Calculated properties

When wurtzite ZnO with Co on 25% of the cation sites (stress-free, one quasi-random Zn36Co12O48 cell, single domain) is calculated with hybrid DFT (HSE06) (remark: not checked against measurements; an electronic state is unsure), the e33 is 1.08 C m⁻², the e31 is -0.51 C m⁻², the e15 is -0.40 C m⁻² and the effective piezoelectric stress coefficient e31,f of a clamped film is -1.05 C m⁻². We ran DFT (LDA) on wurtzite Zn0.67Mg0.33O with S on 8.33% of the anion sites (stress-free, one quasi-random Zn32Mg16O44S4 cell, single domain) (remark: not checked against measurements) and found that its e33 is 1.39 C m⁻², its e31 is -0.62 C m⁻², its e15 is -0.47 C m⁻² and its effective piezoelectric stress coefficient e31,f of a clamped film is -1.35 C m⁻². When wurtzite ZnS with Cd on 16.7% of the cation sites (stress-free, one quasi-random Zn40Cd8S48 cell, single domain) is calculated with DFT (PBEsol) (remark: not checked against measurements), the e33 is 0.23 C m⁻², the e31 is -0.17 C m⁻², the e15 is -0.12 C m⁻² and the effective piezoelectric stress coefficient e31,f of a clamped film is -0.25 C m⁻². When wurtzite ZnO with 25% Na and 25% In on the cation sublattice (no applied stress, one SQS realization with cell contents Zn24Na12In12O48, uniformly poled (one domain)) is calculated with r2SCAN+rVV10 (remark: not checked against measurements; functionals disagree widely), the e33 is 2.47 C m⁻².